RbAuC₂ [P4₂/mmc, no. 131] was studied in DFT-r2SCAN (remark: doubtful), where its hole effective mass (harmonic mean over directions) equals 0.700 m₀.

BaSr3O3 [Ima2] was studied in vdW-DF3-opt2 (remark: doubtful), where its hole effective mass (harmonic mean over directions) equals 1.035 m₀.